compound  space group  method  result  lab value
α-LiBO2  -  r2SCAN  density 2.23 g/cm³; energy above competing phases 6 meV/atom; cohesive energy 5.88 eV/atom  density 2.18 g/cm³
PtTiO4  #74  r2SCAN  density 6.61 g/cm³; energy above competing phases 188 meV/atom; cohesive energy 5.39 eV/atom  -
K3Fe5S9  #164  r2SCAN+rVV10  density 3.24 g/cm³; energy above competing phases 139 meV/atom; cohesive energy 4.00 eV/atom; states at Fermi level 0.05 per eV per atom  -
ThMnAl  #74  r2SCAN  density 8.33 g/cm³; energy above competing phases -18 meV/atom; cohesive energy 4.55 eV/atom; states at Fermi level 0.87 per eV per atom  -
Ba3LaSb3  #9  r2SCAN+rVV10  density 5.65 g/cm³; cohesive energy 4.14 eV/atom  -
Sr12Ni2Sn3  #139  r2SCAN  density 4.00 g/cm³; cohesive energy 2.70 eV/atom; states at Fermi level 0.39 per eV per atom  -
Ti3Ta2N6  #12  PBEsol  density 8.68 g/cm³; states at Fermi level 0.33 per eV per atom  -
Ba2Cu3O4Br2  #123  r2SCAN+rVV10  density 4.95 g/cm³; energy above competing phases 53 meV/atom; cohesive energy 4.47 eV/atom; states at Fermi level 0.11 per eV per atom  -